We ran GGA-PBEsol on the band of the Si-C stretch of CH3 bonded to Si (mixed with the skeletal bend at Si bonded to C and three N; symmetric Si-N stretch of NH bonded to two Si; the higher in wavenumber of 2 such; one mode per cell) at the reacting site after the step N-H* + SiMe2(NMe2)2 → N-SiMe(NMe2)2* + CH4 on β-Si3N4(0001) functionalized with NH2 at 6.0/nm² and NH at 6.0/nm² (simulation cell of 1.5 nm²) (remark: not checked against measurements; the product may have lower forms; rough, from few k-points) and found that its absolute IR intensity A per cell (E ∥ surface, both directions summed) is 180 km/mol.

When the band of the bend of OH bonded to Si (one mode per cell) at the reacting site after the step O-HfCl3* + MeOH → O-HfCl2(OMe)* + HCl (earlier: HfCl4 binds at O-H and loses Cl as HCl) on OH-terminated α-cristobalite SiO2(101) with 4.9 single Si-OH groups per nm² (simulation cell of 1.6 nm²) is calculated with GGA-PBEsol (remark: not checked against measurements; the product may have lower forms; rough, from few k-points), the absolute IR intensity A per cell (E ∥ surface, both directions summed) is 40 km/mol.